Computed values

r²SCAN run on amorphous In-Ga oxide (In:Ga = 1:2), In atom (bonded to 5 O; 2.58 Å from the defect) at interstitial H (charge +1; as a hydroxyl; nearest metals Ga at 2.5 Å, In at 2.6 Å, Ga at 2.6 Å, In at 2.7 Å and In at 2.9 Å) (remark: such values missed their lab check, which had only other elements; a learned potential made the glass) finished: ¹¹⁵In NMR quadrupolar coupling parameter C_Q = 218 MHz, asymmetry parameter η of the electric field gradient tensor = 0.76
r²SCAN run on amorphous indium gallium zinc oxide with an atomic ratio of In:Ga:Zn = 3:1:1, In atom (bonded to 5 O; 3.39 Å from the defect) at interstitial H (charge -1; as H on metal; nearest metals Ga at 1.8 Å, In at 1.9 Å, Zn at 3.0 Å, In at 3.4 Å and In at 3.4 Å) (remark: such values missed their lab check, which had only other elements; a learned potential made the glass; usually not the lowest form at this charge) finished: ¹¹⁵In NMR quadrupolar coupling parameter C_Q = 224 MHz, asymmetry parameter η of the electric field gradient tensor = 0.82
r²SCAN run on amorphous indium gallium zinc oxide with an atomic ratio of In:Ga:Zn = 2:1:1, In atom (bonded to 6 O; to 7 O without the defect; 2.42 Å from the defect) at interstitial H (charge -1; as a hydroxyl; nearest metals Ga at 2.2 Å, Zn at 2.3 Å, In at 2.4 Å, In at 3.0 Å and In at 3.0 Å) (remark: such values missed their lab check, which had only other elements; a learned potential made the glass; it may ionize in a larger cell; metals trap two of the electrons, and in HSE06 such forms are almost never as stable as charge +1; the sign means little, as η is near 1) finished: ¹¹⁵In NMR quadrupolar coupling parameter C_Q = -158 MHz, asymmetry parameter η of the electric field gradient tensor = 0.92
r²SCAN run on amorphous indium zinc oxide with an atomic In:Zn ratio of 5:1, In atom (bonded to 5 O; 3.18 Å from the defect) at an O vacancy holding one H (charge -1; as H on metal; the missing O was bonded to 3 In; nearest metals In at 1.7 Å, In at 1.9 Å, In at 2.3 Å, Zn at 3.0 Å and In at 3.8 Å) (remark: such values missed their lab check, which had only other elements; a learned potential made the glass; it may ionize in a larger cell; metals trap two of the electrons, and in HSE06 such forms are almost never as stable as charge +1) finished: ¹¹⁵In NMR quadrupolar coupling parameter C_Q = 237 MHz, asymmetry parameter η of the electric field gradient tensor = 0.76
HSE06 on r2SCAN geometries run on amorphous In-Ga oxide (In:Ga = 2:1), In atom (bonded to 5 O; 3.88 Å from the defect) at an O vacancy holding one H (charge +1; as H on metal; the missing O was bonded to 1 In and 2 Ga; nearest metals Ga at 1.9 Å, Ga at 2.5 Å, In at 2.6 Å, In at 2.9 Å and Ga at 3.6 Å) (remark: such values missed their lab check, which had only other elements; a learned potential made the glass) finished: ¹¹⁵In NMR quadrupolar coupling parameter C_Q = 153 MHz
r²SCAN run on amorphous indium gallium zinc oxide with an atomic ratio of In:Ga:Zn = 5:1:6, In atom (bonded to 5 O at 2.07 to 2.33 Å), melt-quench model no. 5, without defects (remark: such values missed their lab check, which had only other elements; a learned potential made the glass) finished: ¹¹⁵In NMR quadrupolar coupling parameter C_Q = -173 MHz, asymmetry parameter η of the electric field gradient tensor = 0.87
HSE06 on r2SCAN geometries run on amorphous In-Ga-Zn oxide (In:Ga:Zn = 2:1:3), In atom (bonded to 5 O; 3.99 Å from the defect) at interstitial H (charge +1; as a hydroxyl; nearest metals Zn at 2.3 Å, Zn at 2.5 Å, Zn at 2.5 Å, Zn at 2.6 Å and Ga at 2.8 Å) (remark: such values missed their lab check, which had only other elements; a learned potential made the glass) finished: ¹¹⁵In NMR quadrupolar coupling parameter C_Q = 216 MHz
r²SCAN run on amorphous In-Ga-Zn oxide (In:Ga:Zn = 1:2:1), In atom (bonded to 4 O; 3.60 Å from the defect) at interstitial H (charge -1; as H on metal; nearest metals Ga at 1.6 Å, Ga at 1.8 Å, Ga at 2.8 Å, In at 3.0 Å and Ga at 3.2 Å) (remark: such values missed their lab check, which had only other elements; a learned potential made the glass; usually not the lowest form at this charge) finished: ¹¹⁵In NMR quadrupolar coupling parameter C_Q = -213 MHz, asymmetry parameter η of the electric field gradient tensor = 0.55
r²SCAN run on amorphous indium gallium zinc oxide with an atomic ratio of In:Ga:Zn = 3:2:1, In atom (bonded to 5 O at 2.05 to 2.20 Å), melt-quench model no. 5, without defects (remark: such values missed their lab check, which had only other elements; a learned potential made the glass) finished: ¹¹⁵In NMR quadrupolar coupling parameter C_Q = 287 MHz, asymmetry parameter η of the electric field gradient tensor = 0.47
r²SCAN run on amorphous-phase In₂O₃, In atom (bonded to 5 O; to 4 O without the defect; 2.87 Å from the defect) at interstitial H (charge -1; as a hydroxyl; nearest metals In at 2.5 Å, In at 2.7 Å, In at 2.8 Å, In at 2.9 Å and In at 2.9 Å) (remark: such values missed their lab check, which had only other elements; a learned potential made the glass; it may ionize in a larger cell; metals trap two of the electrons, and in HSE06 such forms are almost never as stable as charge +1; includes a lasting rearrangement of the glass) finished: ¹¹⁵In NMR quadrupolar coupling parameter C_Q = 332 MHz, asymmetry parameter η of the electric field gradient tensor = 0.32
HSE06 on r2SCAN geometries run on amorphous In-Ga-Zn oxide (In:Ga:Zn = 1:1:2), In atom (with a share of the trapped electrons; neighbours O at 2.13, 2.18, 2.31, 2.39 and 2.46 Å; nearest metal Zn at 2.77 Å; 3.63 Å from the defect) at interstitial H (charge -1; as a hydroxyl; nearest metals Zn at 2.4 Å, Zn at 2.4 Å, Zn at 2.5 Å, Zn at 2.8 Å and In at 2.9 Å) (remark: such values missed their lab check, which had only other elements; a learned potential made the glass; it may ionize in a larger cell; metals trap two of the electrons, and in HSE06 such forms are almost never as stable as charge +1; includes a lasting rearrangement of the glass) finished: ¹¹⁵In NMR quadrupolar coupling parameter C_Q = -301 MHz, asymmetry parameter η of the electric field gradient tensor = 0.46
HSE06 on r2SCAN geometries run on amorphous In-Ga-Zn oxide (In:Ga:Zn = 10:1:1), In atom (bonded to 6 O at 2.04 to 2.53 Å), defect-free, quenched sample 5 (remark: such values missed their lab check, which had only other elements; a learned potential made the glass) finished: ¹¹⁵In NMR quadrupolar coupling parameter C_Q = -331 MHz